Simulation summary

Task: estimate the G0W0 from r²SCAN result for Li2TeCl6 (P-31m, trigonal).
Answer: fast impact-ionisation onset E_onset (electrons, G0W0) 5.54 eV, calculated G₀W₀ QP energy gap taken as input to the ionization rates 4.51 eV, onset energy of fast impact ionization for holes (G0W0) 10.6 eV and G_0W_0 lifetime τe at E − E_CBM = 15 eV 0.96 fs

Task: estimate the G0W0 from r²SCAN result for Sc2Ti2O7 (C2/m, monoclinic).
Answer: fast impact-ionisation onset E_onset (electrons, G0W0) 8.84 eV, calculated G₀W₀ QP energy gap taken as input to the ionization rates 5.97 eV, onset energy of fast impact ionization for holes (G0W0) 16.5 eV and G_0W_0 lifetime τe at E − E_CBM = 15 eV 0.71 fs

Q: What does G0W0 from r²SCAN give for Zn4Te3Se (R3m, rhombohedral)?
A: The fast impact-ionisation onset E_onset (electrons, G0W0) is 7 eV, the calculated G₀W₀ QP energy gap taken as input to the ionization rates is 1.84 eV, the onset energy of fast impact ionization for holes (G0W0) is 11.0 eV and the G_0W_0 lifetime τe at E − E_CBM = 15 eV is 0.62 fs.